Calculated properties

We ran RPBE ΔSCF on r2SCAN+rVV10 geometries on a surface Co atom (bonded to 7 Si, and to Mg of the adsorbate; 0.6 Å below the adsorbate-free surface's top heavy atom) beside intact adsorbed MgCp2 on (111)-oriented CoSi₂ with a bare surface ending in the atomic planes Si, Co, Si (surface coverage 0.91 nm⁻²) (remark: its lab check passed, but had no case like this; partly dissociated, with a bond stretched by over 18%; its calibration, in a metal, may not carry over) and found that its binding energy of the Co 2p3/2 photoemission line (zero at the Fermi level, calibrated using one measured line) is 778.58 eV. We ran DFT-r2SCAN on interstitial F in amorphous InGaZnO4 of low density (4.75 g/cm³) (charge -1, as a fluoride ion, with F bonded to Ga at 2.06 Å, In at 2.18 Å) (remark: a learned potential made the glass) and found that its highest harmonic vibrational frequency of the defect atoms (host fixed) is 339 cm-1 and its net atomic charge of that F from Bader analysis is -0.80 e. We ran B3LYP-D4/C-PCM on the third transition state in the aqueous oxidation of the Si-H bond of Si(SiH3)2(OH)-H (a cluster model of silicon) by peracetic acid (3 further explicit waters, etchant at 1 mol/L, multistep oxidation; at this point: H-O forms, Si-H breaks, O-O breaks and 3 H transfers) and found that its Si(central)–H(leaving) bond length is 1.591 Å and its modulus of the imaginary frequency ω_i is 587 cm-1. We ran RPBE//rev-vdW-DF2 on Zn(C₂H₅) adsorbed on Ru(0001) with an O precoverage of 11.8 nm⁻² (slab cell with a surface area of 1.02 nm²) (remark: the same calculation in rev-vdW-DF2 missed its lab check on clean surfaces) and found that its formation energy with Zn(s), CH₄(g) and H₂(g) as reference states is 1.42 eV and its change in adsorbate binding energy from the clean surface (positive = weakened, negative = strengthened) is 0.40 eV.